Computed values

## a 4-atom Ni cluster on bare WC(0001), ending in W, lowest form found, unreacted with the surface
RPBE results
remark: the same calculation in r2SCAN+rVV10 missed its lab check
binding energy per atom relative to isolated adatoms (positive = bound): 0.12 eV
energy cost of splitting off one atom as an isolated adatom: 0.15 eV
E/atom above the bulk metal: -0.10 eV
E<sub>b</sub>/n relative to isolated gas-phase atoms (positive = bound): 4.24 eV
energy to split into supported clusters of 2 and 2 atoms: 0.36 eV

## 6-atom Mo cluster on bare distorted cubic TaN(100), lowest-energy structure found, unreacted with the surface
DFT (PBEsol) results
remark: the same calculation in r2SCAN+rVV10 missed its lab check; rests on an intact structure that is metastable against reacting with the surface; a soft, vacancy-free slab, unlike the real crystal
binding energy per atom relative to isolated adatoms (positive = bound): 1.64 eV
energy cost of splitting off one atom as an isolated adatom: 1.99 eV
E/atom above the bulk metal: 1.59 eV
E<sub>b</sub>/n relative to isolated gas-phase atoms (positive = bound): 5.53 eV
energy to split into supported clusters of 4 and 2 atoms: 1.91 eV
energy to split into supported clusters of 3 and 3 atoms: 2.84 eV

## Cu_4 on the (101) surface of α-cristobalite SiO<sub>2</sub> bearing 4.9 Cl atoms per nm², lowest-energy structure found, unreacted with the surface
r2SCAN+rVV10 results
remark: this method missed its lab check; rests on an intact structure that is metastable against reacting with the surface; the flat form isn't level
binding energy per atom relative to isolated adatoms (positive = bound): 1.75 eV
energy cost of splitting off one atom as an isolated adatom: 2.62 eV
E/atom above the bulk metal: 2.09 eV
E<sub>b</sub>/n relative to isolated gas-phase atoms (positive = bound): 2.05 eV
energy to split into supported clusters of 2 and 2 atoms: 1.50 eV

## a 6-atom Mo cluster on monolayer 1T-PtSe2, lowest form found, unreacted with the surface
HSE06+D3(BJ)//r2SCAN+rVV10 results
remark: the same calculation in r2SCAN+rVV10 missed its lab check; a larger cell may hold a lower, longer shape; rests on an intact structure that is metastable against reacting with the surface; the program warned about an electronic state
binding energy per atom relative to isolated adatoms (positive = bound): 1.72 eV

## W_5 cluster adsorbed on Rh(111), lowest-energy structure found, unreacted with the surface
RPBE results
remark: the same calculation in r2SCAN+rVV10 missed its lab check; rests on an intact structure that is metastable against reacting with the surface
binding energy per atom relative to isolated adatoms (positive = bound): 0.34 eV
energy cost of splitting off one atom as an isolated adatom: 0.58 eV
E/atom above the bulk metal: 1.41 eV
E<sub>b</sub>/n relative to isolated gas-phase atoms (positive = bound): 6.25 eV
energy to split into supported clusters of 3 and 2 atoms: 1.29 eV

## 6-atom Cu cluster on bare Si0.5Ge0.5(100), with buckled dimers (p(2×2)), lowest-energy structure found, unreacted with the surface
r2SCAN+rVV10 results
remark: this method missed its lab check
binding energy per atom relative to isolated adatoms (positive = bound): 0.46 eV
E/atom above the bulk metal: 0.59 eV
E<sub>b</sub>/n relative to isolated gas-phase atoms (positive = bound): 3.54 eV
energy to split into supported clusters of 4 and 2 atoms: 0.56 eV
energy to split into supported clusters of 3 and 3 atoms: 0.53 eV

## supported Ir_6 cluster on bare RuO<sub>2</sub>(110), lowest-energy structure found, unreacted with the surface
r2SCAN+rVV10 results
remark: this method missed its lab check; rests on an intact structure that is metastable against reacting with the surface; the slab's magnetism may be an artefact
binding energy per atom relative to isolated adatoms (positive = bound): 1.87 eV
energy cost of splitting off one atom as an isolated adatom: 2.06 eV
energy to split into supported clusters of 4 and 2 atoms: 3.06 eV

## 2-atom W cluster on CH<sub>3</sub>-terminated Si(111), with one CH<sub>3</sub> per top-layer Si atom, lowest-energy structure found, unreacted with the surface
rev-vdW-DF2 results
remark: the same calculation in r2SCAN+rVV10 missed its lab check; rests on an intact structure that is metastable against reacting with the surface
binding energy per atom relative to isolated adatoms (positive = bound): 2.58 eV
energy cost of splitting off one atom as an isolated adatom: 5.16 eV

## 6-atom Cu cluster on bare hexagonal La2O3(0001), lowest-energy structure found, unreacted with the surface
DFT (PBEsol) results
remark: the same calculation in r2SCAN+rVV10 missed its lab check
binding energy per atom relative to isolated adatoms (positive = bound): 1.54 eV
energy cost of splitting off one atom as an isolated adatom: 2.18 eV
E/atom above the bulk metal: 1.29 eV
E<sub>b</sub>/n relative to isolated gas-phase atoms (positive = bound): 2.79 eV
energy to split into supported clusters of 4 and 2 atoms: 1.93 eV
energy to split into supported clusters of 3 and 3 atoms: 2.59 eV

## Ta_3 cluster adsorbed on Co(0001), lowest-energy structure found, unreacted with the surface
r2SCAN+rVV10 results
remark: this method missed its lab check
binding energy per atom relative to isolated adatoms (positive = bound): 0.28 eV
energy cost of splitting off one atom as an isolated adatom: 0.90 eV
E/atom above the bulk metal: 1.46 eV
E<sub>b</sub>/n relative to isolated gas-phase atoms (positive = bound): 6.85 eV

## Ag_2 cluster adsorbed on Ir(111), lowest-energy structure found, unreacted with the surface
RPBE results
remark: the same calculation in r2SCAN+rVV10 missed its lab check
binding energy per atom relative to isolated adatoms (positive = bound): 0.00 eV
energy cost of splitting off one atom as an isolated adatom: 0.01 eV
E/atom above the bulk metal: -0.03 eV
E<sub>b</sub>/n relative to isolated gas-phase atoms (positive = bound): 2.04 eV

## Co_4 cluster adsorbed on Al(111), lowest-energy structure found, unreacted with the surface
RPBE results
remark: the same calculation in r2SCAN+rVV10 missed its lab check; a larger cell may hold a lower, longer shape; rests on an intact structure that is metastable against reacting with the surface
binding energy per atom relative to isolated adatoms (positive = bound): 0.44 eV
energy cost of splitting off one atom as an isolated adatom: 0.46 eV
E/atom above the bulk metal: 0.79 eV
E<sub>b</sub>/n relative to isolated gas-phase atoms (positive = bound): 3.56 eV
energy to split into supported clusters of 2 and 2 atoms: 0.81 eV

## a 3-atom Ir cluster on bare β-Si3N4(0001), lowest form found, unreacted with the surface
rev-vdW-DF2 results
remark: the same calculation in r2SCAN+rVV10 missed its lab check; the surface is metastable, as it has a lower form
binding energy per atom relative to isolated adatoms (positive = bound): 0.44 eV
energy cost of splitting off one atom as an isolated adatom: 0.51 eV
E/atom above the bulk metal: 1.06 eV
E<sub>b</sub>/n relative to isolated gas-phase atoms (positive = bound): 6.65 eV

## adsorbed Ag cluster of size n = 3 on an isolated MoS<sub>2</sub> monolayer with a 1/16 fraction of S vacancies in its top S plane, lowest-energy structure found, unreacted with the surface
DFT (PBEsol) results
remark: the same calculation in r2SCAN+rVV10 missed its lab check; each separated part has a vacancy of its own
binding energy per atom relative to isolated adatoms (positive = bound): -0.44 eV
energy cost of splitting off one atom as an isolated adatom: 0.06 eV

## supported Au_5 cluster on bare GaN(10-10), lowest-energy structure found, unreacted with the surface
r2SCAN+rVV10 results
remark: this method missed its lab check; a larger cell may hold a lower, longer shape
binding energy per atom relative to isolated adatoms (positive = bound): 0.78 eV
energy cost of splitting off one atom as an isolated adatom: 0.96 eV
E/atom above the bulk metal: 0.74 eV
E<sub>b</sub>/n relative to isolated gas-phase atoms (positive = bound): 3.08 eV
energy to split into supported clusters of 3 and 2 atoms: 0.81 eV

## Al_6 cluster adsorbed on Ta(110), lowest-energy structure found, unreacted with the surface
r2SCAN+rVV10 results
remark: this method missed its lab check
binding energy per atom relative to isolated adatoms (positive = bound): 0.37 eV
energy cost of splitting off one atom as an isolated adatom: 0.49 eV
E/atom above the bulk metal: -0.60 eV
E<sub>b</sub>/n relative to isolated gas-phase atoms (positive = bound): 4.34 eV
energy to split into supported clusters of 4 and 2 atoms: 0.60 eV
energy to split into supported clusters of 3 and 3 atoms: 0.78 eV

## W_6 cluster adsorbed on Cu(100), lowest-energy structure found, unreacted with the surface
RPBE results
remark: the same calculation in r2SCAN+rVV10 missed its lab check; rests on an intact structure that is metastable against reacting with the surface
binding energy per atom relative to isolated adatoms (positive = bound): 2.53 eV
energy cost of splitting off one atom as an isolated adatom: 2.80 eV
E/atom above the bulk metal: 2.15 eV
E<sub>b</sub>/n relative to isolated gas-phase atoms (positive = bound): 5.51 eV
energy to split into supported clusters of 4 and 2 atoms: 2.46 eV
energy to split into supported clusters of 3 and 3 atoms: 2.86 eV

## a 3-atom Co cluster on chlorinated monoclinic HfO2(-111), with 2.3 terminal Cl and 6.9 bridging Cl per nm², lowest form found, including any reaction with the surface
DFT (PBEsol) results
remark: the same calculation in r2SCAN+rVV10 missed its lab check; it reacts with the surface, and a lower structure may well be missing
binding energy per atom relative to isolated adatoms (positive = bound): 1.06 eV
E/atom above the bulk metal: 1.83 eV
E<sub>b</sub>/n relative to isolated gas-phase atoms (positive = bound): 3.99 eV

## a 5-atom Sb cluster on bare TiN(111), ending in Ti, lowest form found, unreacted with the surface
RPBE results
remark: the same calculation in r2SCAN+rVV10 missed its lab check; a larger cell may hold a lower, longer shape; the program warned about an electronic state; the slab's magnetism may be an artefact
binding energy per atom relative to isolated adatoms (positive = bound): -0.07 eV
energy cost of splitting off one atom as an isolated adatom: -0.46 eV

## cluster of 4 Cu atoms on adsorbate-free tetragonal W<sub>2</sub>N(001) isostructural with β-Mo<sub>2</sub>N, lowest-energy structure found, unreacted with the surface
r2SCAN+rVV10 results
remark: this method missed its lab check; the program warned about an electronic state; the slab's magnetism may be an artefact; the surface is metastable, as it has a lower form
binding energy per atom relative to isolated adatoms (positive = bound): 0.05 eV
energy cost of splitting off one atom as an isolated adatom: 0.24 eV
E/atom above the bulk metal: 0.19 eV
E<sub>b</sub>/n relative to isolated gas-phase atoms (positive = bound): 3.95 eV
energy to split into supported clusters of 2 and 2 atoms: 1.31 eV

## a 5-atom Mo cluster on monolayer 1T-SnS2, lowest form found, unreacted with the surface
rev-vdW-DF2 results
remark: the same calculation in r2SCAN+rVV10 missed its lab check; a much lower form may have been missed; a larger cell may hold a lower, longer shape; rests on an intact structure that is metastable against reacting with the surface
binding energy per atom relative to isolated adatoms (positive = bound): 0.01 eV
energy cost of splitting off one atom as an isolated adatom: -0.92 eV
E/atom above the bulk metal: 1.86 eV
E<sub>b</sub>/n relative to isolated gas-phase atoms (positive = bound): 4.90 eV

## supported Ir_6 cluster on a single layer of WSe<sub>2</sub>, lowest-energy structure found, unreacted with the surface
rev-vdW-DF2 results
remark: the same calculation in r2SCAN+rVV10 missed its lab check; the program warned about an electronic state
binding energy per atom relative to isolated adatoms (positive = bound): 2.05 eV
energy cost of splitting off one atom as an isolated adatom: 3.01 eV
E/atom above the bulk metal: 2.82 eV
E<sub>b</sub>/n relative to isolated gas-phase atoms (positive = bound): 4.89 eV
energy to split into supported clusters of 3 and 3 atoms: 4.99 eV

## supported W_4 cluster on bare MgO(100), lowest-energy structure found, unreacted with the surface
HSE06+D3(BJ)//r2SCAN+rVV10 results
remark: the same calculation in r2SCAN+rVV10 missed its lab check; the program warned about an electronic state; the flat form isn't level
binding energy per atom relative to isolated adatoms (positive = bound): 2.63 eV
E<sub>b</sub>/n relative to isolated gas-phase atoms (positive = bound): 4.33 eV
energy to split into supported clusters of 2 and 2 atoms: 4.53 eV

## a 3-atom Ir cluster on bare α-Al2O3(0001), lowest form found, unreacted with the surface
DFT (PBEsol) results
remark: the same calculation in r2SCAN+rVV10 missed its lab check; the flat form isn't level
binding energy per atom relative to isolated adatoms (positive = bound): 2.32 eV
energy cost of splitting off one atom as an isolated adatom: 3.44 eV
E/atom above the bulk metal: 3.53 eV
E<sub>b</sub>/n relative to isolated gas-phase atoms (positive = bound): 4.84 eV